Calculated properties

MEAM (force field) predicts that Ti2Pd5 (space group C2/c, monoclinic) has a wavenumber of the lowest-lying optical phonon at the Brillouin zone centre (negative if imaginary) of 92.52 1/cm.
GGA-PBEsol predicts that Pb4CdS5 (space group I4) has a wavenumber of the lowest-lying optical phonon at the Brillouin zone centre (negative if imaginary) of 47.51 1/cm.
GGA-PBEsol predicts that Zr6C3N2 (space group C2/m, monoclinic) has a wavenumber of the lowest-lying optical phonon at the Brillouin zone centre (negative if imaginary) of 185.3 1/cm.
SevenNet-0 (machine-learned potential) gives V3Mn2Co (space group P4/mmm) a wavenumber of the lowest-lying optical phonon at the Brillouin zone centre (negative if imaginary) of 77.54 1/cm.
GGA-PBEsol gives Mn2FeCo (space group I-4m2, tetragonal) (remark: doubtful) a wavenumber of the lowest-lying optical phonon at the Brillouin zone centre (negative if imaginary) of 202.2 1/cm.
PET-OMat-S (machine-learned potential) predicts that Au8Sn (space group I4/mmm, tetragonal) has a wavenumber of the lowest-lying optical phonon at the Brillouin zone centre (negative if imaginary) of 34.55 1/cm.
GGA-PBEsol predicts that ordered Mg0.2Cd0.2Zn0.6Te (space group Imm2, orthorhombic) has a wavenumber of the lowest-lying optical phonon at the Brillouin zone centre (negative if imaginary) of 30.16 1/cm.
SevenNet-l3i5 (machine-learned potential) gives Cs3IrF6 (space group C2/m, monoclinic) a wavenumber of the lowest-lying optical phonon at the Brillouin zone centre (negative if imaginary) of 23.75 1/cm.
GGA-PBEsol gives WCo3Al2 (space group P4/mmm, tetragonal) a wavenumber of the lowest-lying optical phonon at the Brillouin zone centre (negative if imaginary) of 125.4 1/cm.
PET-OMat-S (machine-learned potential) gives RuCo3Cu (space group R3m, rhombohedral) a wavenumber of the lowest-lying optical phonon at the Brillouin zone centre (negative if imaginary) of 76.25 1/cm.
MACE-MPA-0 (machine-learned potential) predicts that TlCrVI6 (space group P312, trigonal) has a wavenumber of the lowest-lying optical phonon at the Brillouin zone centre (negative if imaginary) of 23.66 1/cm.
GGA-PBEsol gives TaGeSb (space group P4/nmm, tetragonal) a wavenumber of the lowest-lying optical phonon at the Brillouin zone centre (negative if imaginary) of 77.19 1/cm.